intermediate of the gas-phase protolysis HfI4 + (CH3)2NNH2 → Hf(CH3N(CH3)NH)I3 + HI, singlet state, with the old H-N and the new Hf-N as its only reacting bonds | ωB97M-V//ωB97X-D3(BJ) (remark: not checked against measurements) | enthalpy relative to the separated reactants at 298 K: -7.0 kJ mol⁻¹
intermediate of the gas-phase silylation Rh(acac)(cod) + SiHCl3 → Rh(SiCl3)(cod) + Hacac, singlet, whose only reacting bonds are the old Rh-O and the new Rh-Si; Hacac: acetylacetone (enol), acac: acetylacetonate, cod: 1,5-cyclooctadiene | ωB97M-V//ωB97X-D3(BJ) (remark: not checked against measurements) | enthalpy relative to the separated reactants at 298 K: -17.8 kJ mol⁻¹
product complex (PC) for the abstraction Zn(C2H5)2(g) + O(g) → Zn(CH3CH)(C2H5)(g) + OH(g), total spin 1 | ωB97M-V//ωB97X-D3(BJ) (remark: not checked against measurements) | enthalpy relative to the separated reactants at 298 K: -197.1 kJ mol⁻¹
intermediate of the gas-phase reaction Zr(N(CH3)2)4 + Si(NH2)4 → Zr(N(CH3)2)3(NH2) + Si(NH2)3(N(CH3)2), singlet, with both the old and the new bonds; second reactant: a molecular model of an amino group; surface modeled: silicon nitride | PBE0-D3(BJ)//ωB97X-D3(BJ) (remark: not checked against measurements) | enthalpy relative to the separated reactants at 298 K: -64.0 kJ mol⁻¹
reactant complex of the gas-phase abstraction Mo((CH3)3CN)2(N(CH3)2)2 + H → Mo((CH3)3CN)2(CH3NCH2)(N(CH3)2) + H2, spin doublet | PBE0-D3(BJ)//ωB97X-D3(BJ) (remark: not checked against measurements) | enthalpy relative to the separated reactants at 298 K: -3.5 kJ mol⁻¹
the reactant complex of the gas-phase protolysis MoOF4 + (CH3)2NNH2 → MoO(CH3N(CH3)NH)F3 + HF, singlet | ωB97M-V//ωB97X-D3(BJ) (remark: not checked against measurements) | enthalpy relative to the separated reactants at 298 K: -98.2 kJ mol⁻¹
entrance-channel complex of the gas-phase ScH2Cl + SiH4 → ScH3 + SiH3Cl exchange reaction, spin-zero state | PW6B95-D3(BJ)//ωB97X-D3(BJ) (remark: not checked against measurements) | enthalpy relative to the separated reactants at 298 K: -39.9 kJ mol⁻¹
the reactant complex of the gas-phase protolysis MoI4 + H2O2 → Mo(OOH)I3 + HI, triplet | ωB97M-V//ωB97X-D3(BJ) (remark: not checked against measurements) | enthalpy relative to the separated reactants at 298 K: -49.6 kJ mol⁻¹
reactant complex of the gas-phase silylation Ru(CH2CHCH2)2(cod) + Si2H6 → Ru(CH2CHCH2)(SiH3)(cod) + SiH3CH2CHCH2, singlet; cod: 1,5-cyclooctadiene | ωB97M-V//ωB97X-D3(BJ) (remark: not checked against measurements) | enthalpy relative to the separated reactants at 298 K: 35.8 kJ mol⁻¹
the reactant complex of the gas-phase ligand exchange Cu(hfac)(cod) + AlH3 → CuH(cod) + AlH2(hfac), singlet; cod: 1,5-cyclooctadiene, hfac: hexafluoroacetylacetonate | r²SCAN-D4//ωB97X-D3(BJ) (remark: not checked against measurements) | enthalpy relative to the separated reactants at 298 K: -60.6 kJ mol⁻¹
reactant complex of the gas-phase abstraction Ru(Me-amd)2(CO)2 + OH → Ru(CH3NC(CH2)NCH3)(Me-amd)(CO)2 + H2O, doublet; Me-amd: N,N'-dimethylacetamidinate | ωB97M-V//ωB97X-D3(BJ) (remark: not checked against measurements) | enthalpy relative to the separated reactants at 298 K: -31.0 kJ mol⁻¹
product complex of the gas-phase ligand exchange Ru(CH2CHCH2)2(cod) + BH3 → RuH(CH2CHCH2)(cod) + BH2CH2CHCH2, singlet; cod: 1,5-cyclooctadiene | r²SCAN-D4//ωB97X-D3(BJ) (remark: not checked against measurements) | enthalpy relative to the separated reactants at 298 K: -101.4 kJ mol⁻¹
reactant-side complex (gas-phase protolysis, Hf(NH2)3I + NH3 → Hf(NH2)4 + HI), spin-zero state | r²SCAN-D4//ωB97X-D3(BJ) (remark: not checked against measurements) | enthalpy relative to the separated reactants at 298 K: -64.1 kJ mol⁻¹
reactant complex of the gas-phase ligand exchange Ti(CH3)2Cp2 + AlH3 → TiH(CH3)2Cp + AlH2Cp, spin-zero state | r²SCAN-D4//ωB97X-D3(BJ) (remark: not checked against measurements) | enthalpy relative to the separated reactants at 298 K: -48.5 kJ mol⁻¹
product complex of the gas-phase silylation Cu(hfac)(cod) + SiH4 → Cu(SiH3)(cod) + Hhfac, singlet; Hhfac: hexafluoroacetylacetone (enol), cod: 1,5-cyclooctadiene, hfac: hexafluoroacetylacetonate | PW6B95-D3(BJ)//ωB97X-D3(BJ) (remark: not checked against measurements) | enthalpy relative to the separated reactants at 298 K: 94.2 kJ mol⁻¹
entrance-channel complex of the gas-phase WHCl4 + AlH3 → WH2Cl3 + AlH2Cl exchange reaction, spin doublet | PW6B95-D3(BJ)//ωB97X-D3(BJ) (remark: not checked against measurements; strong spin-orbit coupling is left out) | enthalpy relative to the separated reactants at 298 K: -120.6 kJ mol⁻¹
MoO2Br2···Si(NH2)3 reactant complex on the gas-phase pathway to MoOBr2 + Si(O)(NH2)3, doublet; second reactant: a molecular model of a K centre, which is a threefold Si with an unpaired electron; surface modeled: silicon nitride | ωB97M-V//ωB97X-D3(BJ) (remark: not checked against measurements) | enthalpy relative to the separated reactants at 298 K: -136.3 kJ mol⁻¹
product adduct in the gas-phase ligand-exchange reaction of Nb(CH3O)5 with Zn(C2H5)2 to give Nb(C2H5)(CH3O)4 and Zn(C2H5)(CH3O), spin-zero state | ωB97M-V//ωB97X-D3(BJ) (remark: not checked against measurements) | enthalpy relative to the separated reactants at 298 K: -74.9 kJ mol⁻¹
product adduct in the gas-phase ligand-exchange reaction of HfH2Cl2 with SiH4 to give HfH3Cl and SiH3Cl, spin-zero state | PBE0-D3(BJ)//ωB97X-D3(BJ) (remark: not checked against measurements) | enthalpy relative to the separated reactants at 298 K: 87.5 kJ mol⁻¹
reactant complex of the gas-phase addition Nb((CH3)3CN)(N(CH3)2)3 + CH3OH → Nb((CH3)3CNH)(N(CH3)2)3(CH3O), spin-zero state | r²SCAN-D4//ωB97X-D3(BJ) (remark: not checked against measurements) | enthalpy relative to the separated reactants at 298 K: -30.5 kJ mol⁻¹
intermediate of the gas-phase reaction Hf(CH3O)(MeCp)2(CH3) + SiH(NH2)3 → HfH(MeCp)2(CH3) + Si(NH2)3(OCH3), singlet, with both the old and the new bonds; second reactant: a molecular model of a hydride on nitride; surface modeled: silicon nitride | ωB97M-V//ωB97X-D3(BJ) (remark: not checked against measurements) | enthalpy relative to the separated reactants at 298 K: 6.7 kJ mol⁻¹
entrance-channel complex of the gas-phase TaH2(CH3)Cl2 + AlH3 → TaH3Cl2 + AlH2(CH3) exchange reaction, spin-zero state | ωB97M-V//ωB97X-D3(BJ) (remark: not checked against measurements) | enthalpy relative to the separated reactants at 298 K: -144.0 kJ mol⁻¹
the reactant complex of the gas-phase protolysis YCl3 + N2H4 → Y(NH2NH)Cl2 + HCl, singlet | PW6B95-D3(BJ)//ωB97X-D3(BJ) (remark: not checked against measurements) | enthalpy relative to the separated reactants at 298 K: -148.3 kJ mol⁻¹
product complex of Sc(N(CH3)2)3 + CH3OH → Sc(N(CH3)2)2(CH3O) + HN(CH3)2 (gas-phase protolysis), spin-zero state | r²SCAN-D4//ωB97X-D3(BJ) (remark: not checked against measurements) | enthalpy relative to the separated reactants at 298 K: -201.6 kJ mol⁻¹